Simulation summary

crystal; symmetry; case; functional; remark; result
the reaction Al(CH2CHCH2)I* → AlI* + CH2CHCH2* on Al/Ir-terminated IrAl(110); -; -; rev-vdW-DF2; this method puts whole depositions too far uphill; energy of reaction with all species adsorbed separately -0.44 eV
H loss from cyclo[CH₂CH₂CH₂CH₂CH₂CH]* to the surface, giving cyclo[CH₂CH₂CH₂CH₂CHCH]* + H*, on Co(0001); -; -; rev-vdW-DF2; this method missed its lab check; forward barrier Ea,fwd, referenced to the adsorbed reactant 0.28 eV
wurtzite ZnO alloyed with Li and Ga at 4.17% and 4.17% of the cation sites, respectively; -; cell relaxed to zero stress, single Zn₄₄Li₂Ga₂O₄₈ SQS, all units switched together via the layered hexagonal phase; r2SCAN+rVV10; not checked against measurements; "barrier height for polarization switching 96.6 meV per formula unit; relative energy of the reversed state (initial state = 0, dopants not redistributed) -0.5 meV per formula unit; Ps = ΔP/2 along the c axis 85.5 μC/cm2"
cubic Al; #225; free-standing 1.83 nm thick (110) film, at 300 K, for charge transport in the [001] direction in a slab of 13 atomic planes; PBEsol on rescaled r2SCAN geometries; not checked against measurements; "G_ball/W (ΔEF = -0.2 eV) 28.0 G₀/nm; G_ball/W (ΔEF = -0.1 eV) 28.7 G₀/nm; G_ball/W (ΔEF = +0.1 eV) 31.4 G₀/nm; G_ball/W (ΔEF = +0.2 eV) 30.8 G₀/nm"
hydroxylated monoclinic ZrO2(-111), with 4.5 bridging OH per nm²; -; "reaction O-[C4H12NSi]* + Hf(NMe2)4 → O-Hf(NMe2)3* + [C4H12NSi]NMe2* (Hf(NMe2)4 = tetrakis(dimethylamido)hafnium) at a full inhibitor layer of bis(dimethylamino)dimethylsilane (bound by SiMe2(NMe2)2 + H* → SiC4H12N* + C2H7N; 2.3 per nm²), less one molecule per cell,, 1.33 nm² cell"; rev-vdW-DF2//r2SCAN+rVV10; "not checked against measurements; an unconfirmed saddle"; "ETS relative to the separated reactants 2.05 eV; activation barrier from the adsorbed state 3.52 eV"
attack of aqueous F⁻, accompanied by NH₄⁺, on SiO₂ (modeled by the Si(OH)₃-OSi(OH)₃ cluster) with rupture of the Si–O bond; -; 3 additional explicit water molecules, 1 M preassociated etchant, associative pathway; ωB97M-V/SMD//B3LYP-D4; this method missed its lab check; "gas-phase electronic energy term in the Gibbs free energy barrier ΔG‡ at 25 °C 13.3 kJ mol⁻¹; continuum solvation contribution to the Gibbs energy of activation at 25 °C -43.6 kJ mol⁻¹; zero-point energy contribution to the Gibbs free energy of activation at 25 °C 16.1 kJ mol⁻¹; finite-temperature enthalpy correction to the Gibbs free energy barrier (without ZPVE) at 25 °C -4.7 kJ mol⁻¹; entropy term (-TΔS) of the free energy barrier at 25 °C 65.7 kJ mol⁻¹"
H interstitial defect near the Al₂O₃–GaN(0001) interface; -; 2.0 Å inside the amorphous Al₂O₃ from interface 2, where it meets the N face (000-1) of GaN, charge +1 geometry bonded to 1 O, charge -1 geometry bonded to 2 Al; DFT-r2SCAN; "one site in one model; shallow levels aren't counted; its depth differs with its charge"; "equilibrium charge state with EF = E_VBM of GaN 1 e; stable charge state at the CBM of GaN -1 e"
C; Fd-3m; Cu on C's site, charge -2, spin 1/2, about Cs symmetry, nucleus: Cu with 6 C at 1.78 to 2.49 Å, part of the defect and with the most spin; DFT-HSE06; "transition-metal guests' couplings missed their lab check; much of the isotropic part may be the PAW potential's error; the orbital term is left out, and may be large"; "copper-63 hyperfine interaction along the principal axis of weakest coupling -257 MHz; ⁶³Cu principal hyperfine coupling constant (intermediate in magnitude) 309 MHz; principal copper-63 hyperfine component of greatest magnitude -347 MHz; A_iso^core(⁶³Cu) -80.2 MHz"
wurtzite AlN with La on 16.7% of the cation sites; -; (0001) film at 0% biaxial strain, one quasi-random Al40La8N48 cell; r2SCAN+rVV10; not checked against measurements; c-axis longitudinal acoustic velocity with piezoelectric stiffening 8.76 km s⁻¹
the gas-phase dissociative ionization e⁻ + GaCl3(PMe3) → GaCl2(PMe3) + Cl⁺ + 2 e⁻; -; -; ωB97M-V//ωB97X-D3(BJ); not checked against measurements; thermochemical threshold at 0 K 17.47 eV
asymmetric 46.8° grain boundary (1 -12 8)/(14 -3 2) (Σ19) in fcc Ir; -; -; DFT-PBEsol; not checked against measurements; GB energy 1.82 J/m2
BCl(OH)⁺ → Cl⁺ + B(OH) in the gas phase; -; -; ωB97M-V//ωB97X-D3(BJ); not checked against measurements; 0 K dissociation energy 9.08 eV
gas-phase reaction AlF2I → AlFI + F; -; -; CCSD(T)//PBE0-D3(BJ); not checked against measurements; reaction enthalpy ΔrH at T = 298 K 639.3 kJ mol⁻¹
orthorhombic SnNi₃; #59; top surface (001), transport along [100], monocrystalline, completely diffuse boundary scattering, cell chosen with a < b; r2SCAN + a Boltzmann size-effect model; "not checked against measurements; its bulk resistivity comes from a calculation that missed its lab check"; "resistivity of a 5 nm wide square wire at 295 K 23.1 uOhm cm; resistivity of a 10 nm wide square wire at 295 K 14.9 uOhm cm; resistivity of a 20 nm wide square wire at 295 K 10.7 uOhm cm"
hexagonal NbSi₂; #180; free-standing 0.84 nm diameter [2-1-10] nanowire, 18-atom Nb₆Si₁₂ repeat unit; PBEsol on rescaled r2SCAN geometries; partly reconstructed from the ideal cut; g(EF), electronic density of states per atom at the Fermi level 0.390 states/(eV atom)
Σ53 (6-41)[11-2] symmetric tilt grain boundary in bcc Mo; -; -; RPBE; not checked against measurements; work of separation, W_sep 3.78 J/m2
a-In–Ga–Zn–O with cation ratio In:Ga:Zn = 2:2:1; -; "O atom (bonded to 3 In and 1 Ga; to 2 In and 1 Ga without the defect; 3.18 Å from the defect) at interstitial H (charge -1; as H on metal; nearest metals Ga at 1.6 Å, In at 2.7 Å, Zn at 2.8 Å, In at 3.1 Å and Ga at 3.5 Å)"; HSE06 on r2SCAN geometries; "such values missed their lab check; a learned potential made the glass; usually not the lowest form at this charge; includes a lasting rearrangement of the glass"; oxygen-17 quadrupolar coupling C_Q 3.82 MHz
O vacancy with 2 of its neighboring O swapped for 2 N, near the a-HfO₂/a-In₂O₃ interface; -; 1.3 angstroms inside the In₂O₃ (amorphous) from interface 1; DFT-r2SCAN; "one site in one model; a metastable level in HSE06; the glass itself may hold the carrier; the same calculation in HSE06 missed its lab check"; Et − Ev (+1/0), a-In₂O₃ 0.98 eV
gas-phase electron-impact dissociative ionization InH₃(CO) + e⁻ → InH₃⁺ (weakly bound complex) + CO + 2e⁻; -; -; r2SCAN-D4//ωB97X-D3(BJ); not checked against measurements; thermochemical threshold at 0 K 9.78 eV
single Pd atom on freestanding 1H-TaS₂ monolayer with one S vacancy in the top S layer; -; -; rev-vdW-DF2; not checked against measurements; "energy barrier for penetration through the sheet from above, measured from the landing site 2.51 eV; bottom-to-top penetration barrier (Eb) from the as-landed adsorbed state 2.35 eV"
substitutional Ag at the Ta site 4.0 Å below the Al-terminated Al₃Ta(110) surface; -; -; rev-vdW-DF2; -; "height of Ag relative to the top atomic plane of the clean surface -3.49 angstrom; off-centre displacement of the silver atom 0.49 angstrom; Ag–Al NN distance 2.73 angstrom; Bader net atomic charge Q(Ag) -1.16 e; maximum host-atom displacement Δr_max 0.34 angstrom"
non-crystalline In-Zn oxide of metal composition In:Zn = 1:1; -; "O atom (bonded to 3 In and 1 Zn; 2.95 Å from the defect) at interstitial H (charge -1; as H on metal; nearest metals In at 1.8 Å, Zn at 2.3 Å, Zn at 2.7 Å, Zn at 2.9 Å and Zn at 3.0 Å)"; LAK on r2SCAN geometries; "such values missed their lab check; a learned potential made the glass; usually not the lowest form at this charge; includes a lasting rearrangement of the glass"; oxygen-17 quadrupolar coupling C_Q 3.14 MHz
a-Si₃N₄ with 4.3 NH₂/nm² and 4.3 NH/nm²; -; "reaction [C5H7O2]* + Hf(MeCp)2Me(OMe) → Me* + [C5H7O2]Hf(MeCp)2(OMe) (Hf(MeCp)2Me(OMe) = methoxo(methyl)bis(methylcyclopentadienyl)hafnium) at a full inhibitor layer of acetylacetone (enol) (bound by Hacac + NH2* → C5H7O2* + NH3; 3.4 per nm²), less one molecule per cell,, 1.16 nm² periodic slab model"; HSE06-D3(BJ)//r2SCAN+rVV10; "not checked against measurements; a higher saddle may lie on the way; an unconfirmed saddle; its edge-sharing tetrahedra may be unusually reactive; one patch of a glass that a learned potential made; the slab has a lower form"; "ETS relative to the separated reactants 2.69 eV; activation barrier from the adsorbed state 3.63 eV"
gas-phase dissociative electron attachment e⁻ + In(tBu)3 → In(tBu)2⁻ + tBu; -; -; r2SCAN-D4//ωB97X-D3(BJ); not checked against measurements; thermochemical threshold at 0 K 0.34 eV
non-crystalline In-Ga oxide of metal composition In:Ga = 2:1; -; "O atom (neighbours Ga at 1.89 Å (which has 4 O), In at 2.07 Å (4 O), In at 2.13 Å (5 O); 2.08 Å from the defect) at an O vacancy holding one H (charge +1; as H on metal; the missing O was bonded to 3 In and 1 Ga; nearest metals In at 2.1 Å, Ga at 2.1 Å, In at 2.4 Å, In at 2.6 Å and In at 3.3 Å)"; r2SCAN ΔSCF; "not checked against measurements; a learned potential made the glass; without the cell's charged background, about 0.2 eV higher per unit of positive charge"; O 1s XPS binding energy shift vs. the mean over O atoms in the defect-free film 0.39 eV
CoSi₂; -; (132)-oriented surface, CaF₂ structure, non-reconstructed, cut off-axis from (111), complete Si–Co–Si sandwich atop each terrace, step-edge termination with the third lowest PBEsol energy midway between the Si-rich and Co-rich limits, fewest neighbors on Co (4), 1 fewer Si per edge repeat than bulk and terraces account for; r2SCAN+rVV10 on rescaled PBEsol geometries; not checked against measurements; E_surf (chemical potentials midway between the pure elements' limits) 2.5 J/m2
amorphous InGaZnO4 (cooled at 3 K/ps); -; "Zn atom (bonded to 4 O; 2.72 Å from the defect) at interstitial H (charge -1; as H on metal; nearest metals Zn at 1.6 Å, Zn at 1.9 Å, In at 2.5 Å, Zn at 2.7 Å and In at 2.8 Å)"; HSE06 on r2SCAN geometries; "such values missed their lab check; a learned potential made the glass; usually not the lowest form at this charge; includes a lasting rearrangement of the glass"; C_Q(⁶⁷Zn) 11.9 MHz
monoclinic ordered Hf₀.₅Zr₀.₅O₂; #7; vacancy-H pair (V_O–Hᵢ), polar ortho. phase, Hf and Zr (001) planes stacked alternately, O site of coordination number 3, net charge +1, C1 defect symmetry; HSE06 at r2SCAN's lattice; "the H fills the vacancy; the structure may be metastable in r2SCAN"; smallest bond length r(H–Hf) at the defect centre 2.107 angstrom
amorphous SiO₂ film surface with an areal OH density of 4.1/nm²; -; "MoCl5 adsorbed on a full inhibitor layer of benzotriazole (bound by benzotriazole + OH* → C6H4N3* + H2O; 2.1 per nm²), 1.45 nm² supercell, gas pressure 10 Pa"; transition-state theory on r2SCAN+rVV10; "not checked against measurements; one patch of a glass that a learned potential made; the slab has a lower form; with estimated vibrations"; log10 of the equilibrium fractional coverage of the molecular (non-dissociated) precursor state at 400 °C, ignoring its reactions -6.4
4H-SiC; -; W substituting for Si, 4H polytype, charge +1, spin 1/2, on the quasi-cubic site of Si, about Cs symmetry, nucleus: Si with 4 C at 1.88 to 1.91 Å, 3.17 Å from the atom with the most spin, mean of 2 alike; r2SCAN on HSE06 geometries; -; site spin magnetisation (Voronoi-cell integration) 0.008 electrons
HCl on unpassivated GaSb(110); -; undissociated, 0.63 molecules/nm²; r2SCAN+rVV10; -; "surface preparation energy (distortion to the adsorption geometry) 0.07 eV; energy cost of distorting the adsorbate from its free geometry to its adsorbed geometry 0.06 eV; E_int between the deformed adsorbate and surface -0.59 eV; non-local van der Waals contribution to the adsorption energy -0.13 eV; adsorption ΔZPE 0.02 eV; ω_max of the adsorbate (harmonic) 2070 cm^-1"
interstitial N at the coincidence interface of tetragonal WSi2(110) with N-terminated TiN(111); -; one solute atom per 0.71 nm², matched at 4:9 surface cells, rotated by 0.2°, TiN strained by 1.2% and 0.4%; RPBE; "the same calculation in r2SCAN missed its lab check; an idealized interface, with no sites tried inside the TiN; the fracture surfaces are metastable"; free-surface minus interface segregation energy per solute atom (Rice-Wang, negative = embrittling), with the solute on the TiN fracture surface 0.32 eV